AgPdAuSn4 (space group P2/m) / r2SCAN+SOC (remark: doubtful: it includes the strain energy of another functional's geometry) / mixing energy relative to Pd2AuSn4 and Ag2AuSn4 in the R-3m structure: 9.614 meV per atom